Calculated properties

Formula & Case & Functional & Remark & Energy of the transition state less that on the clean surface, both relative to the gas [eV] \\
\hline
reaction Ir(EtCp)(cod)* → Ir(cyclo[CCH2CH2CHCHCH2CH2CH])(EtCp)* + H* on Ir(111) precovered with 3.7 CO per nm² & 1.61 nm² cell, cod: 1,5-cyclooctadiene & optB88-vdW//rev-vdW-DF2 & the same calculation in rev-vdW-DF2 missed its lab check on clean surfaces' barriers; it binds differently on the clean surface & -0.14 \\
CH$_3$OH* → CH$_3$* + OH* on the Ru(10$\bar{1}$5) surface with 1.8 (Cp) nm⁻² preadsorbed & A = 1.69 nm² & RPBE//rev-vdW-DF2 & the clean surface was searched harder than the layer; the clean surface's cell may differ in width & 0.55 \\